DFT results

According to HSE06, MgIn4GeSe8 in R3m has a calculated electronic band gap of 0.00 eV. At the r2SCAN+rVV10 level, Ba2Bi3 in No. 71 shows an absorption cross section per unit volume of a small sphere in water from 400 to 700 nm of 14 μm²/μm³ and an absorption cross section per unit volume of a small sphere in water from 700 to 1350 nm of 3.3 μm²/μm³. According to r²SCAN, CoPt2S4 in Imma has a main component Vzz of the EFG tensor at Co of -2.95 ×10²¹ V/m², a Co-site field-gradient asymmetry parameter of 0.50, a magnitude of the Co quadrupole coupling constant of 29.9 MHz and a highest NQR transition frequency for Co of 6.25 MHz. According to HSE06, langasite-type La3Ga5GeO14 has a calculated Eg (direct) of 5.25 eV and a calculated electronic band gap Eg with SOC included of 5.22 eV. According to r2SCAN+U+rVV10, Tl3InV2Cl9 in No. 12 has a Tl 6s PDOS per atom integrated over occupied states of 2.0, a Tl 6s-band center vs. VBM (occupied states) of -4.60 eV, a Tl 6p PDOS per atom integrated over occupied states of 0.7, an In 5s PDOS per atom integrated over occupied states of 1.9, an In 5s-band center vs. VBM (occupied states) of -2.37 eV and an In 5p PDOS per atom integrated over occupied states of 0.8. At the r²SCAN level, Zr6Sn2C in Fm-3m shows a G of 35.0 GPa, an E-modulus of 95.8 GPa, a Poisson's ratio ν of 0.37, a mass density of 7.17 g cm⁻³, a bulk modulus (K) of 123 GPa and a Ranganathan–Ostoja-Starzewski anisotropy index of 5.8. At the r2SCAN+rVV10 shifted to the HSE06 gap level, Rb2AuBr in No. 63 shows a n(0) of 2.20, an electronic dielectric constant of 4.82, a refractive index at 589 nm of 2.39, a birefringence Δn at long wavelengths of 0.492, a birefringence Δn at 589 nm of 0.421 and a direct absorption onset at α = 1 μm⁻¹ of 1.69 eV. At the r2SCAN+rVV10 level, M-SbOF shows an energy above the ground-state hull of 0.0 meV atom⁻¹, a cohesion energy of 4.12 eV atom⁻¹, a mass density of 5.38 g cm⁻³ and a ΔEf with SOC of -1.932 eV atom⁻¹. According to r2SCAN+rVV10, Rb2GeBr2F4 in No. 139 has an electron DOS mass mde of 0.67 m_0, a CB effective density of states at 300 K of 1.4e+19 cm⁻³, an energy separation to the next conduction band of 2.25 eV, a hole effective mass of 5.5 m_0, a hole DOS mass mdh of 8.0 m_0 and a VB effective density of states at 300 K of 5.7e+20 cm⁻³. At the r²SCAN level, LaMg11Ag in C2/m shows a mean Bader atomic volume of lanthanum of 29.7 Å^3, a mean Bader atomic volume of magnesium of 15.8 Å^3 and a mean Bader atomic volume of silver of 63.7 Å^3. According to r²SCAN, Rh2SnP in No. 14 has a DOS at EF with SOC of 0.19 per eV per atom. According to r²SCAN, Zr12AgAl3 in No. 123 has a Zr 4d PDOS per atom integrated over occupied states of 3.1, a band center ε_4d − EF of occupied Zr states of -1.46 eV, an Ag 4d PDOS per atom integrated over occupied states of 9.7, a band center ε_4d − EF of occupied Ag states of -4.96 eV, an Al 3p PDOS per atom integrated over occupied states of 2.4 and a band center ε_3p − EF of occupied Al states of -2.22 eV.